Simulation summary

Calculations on K2PbMoWO8 in R3m with GAM yield a reciprocal of the direction-averaged inverse hole effective mass of 1.302 m_0 and a mixing energy relative to K$_{2}$PbMo$_{2}$O$_{8}$ and K$_{2}$PbW$_{2}$O$_{8}$ in the R$\bar{3}$m structure of 0.084 meV per atom.
With GGA-PBEsol, we obtain for Ba4SrTa4O15 in P-3m1 a reciprocal of the direction-averaged inverse hole effective mass of 1.462 m_0.
With rVV10, we obtain for a sheet of In2Ga4Te3S3 in Cm (1 layer) a reciprocal of the direction-averaged inverse hole effective mass of 0.260 m_0.
With BEEF-vdW, we obtain for Ti$_{3}$Pt$_{2}$NiSi$_{3}$ in Imm2, no. 44 a reciprocal of the direction-averaged inverse hole effective mass of 1.222 m_0.